formula; system; functional; remark; result
oxygen vacancy near the a-ZrO2/a-Al2O3 interface; 0.3 Å into the amorphous Al2O3 from interface 2, at a site bonded to 1 Al + 2 Zr; TASK; "one site in one model; the defect moves or rebonds away from this site; not converged with the cell's size; a lower structure may be missing; the same calculation in HSE06 missed its lab check"; (+2/0) charge transition level above the VBM of amorphous ZrO2 4.45 eV
interstitial-type H defect near the boundary of non-crystalline ZrO2 on non-crystalline SiO2; 1.3 Å into the amorphous SiO2 from interface 1, bonded to 1 O at charge +1, bonded to 1 Si at charge -1; HISS; "one site in one model; one charge is only metastable; the H stays a proton, with its electrons on the stack's own atoms; the same calculation in HSE06 missed its lab check"; (+1/0) charge transition level above the VBM of amorphous ZrO2 5.90 eV